Simulation summary

Co substituting for Si at the Σ5 (310)[001] symmetric tilt grain boundary in fluorite CoSi2 (areal concentration: one antisite defect in every 0.89 nm²) was studied in DFT (PBEsol) (remark: not checked against measurements; the antisite atom relaxes over 1 Å off that site), where its min E_seg vs. substitutional solute in bulk CoSi2 (E_seg < 0: segregation favored) equals -1.40 eV.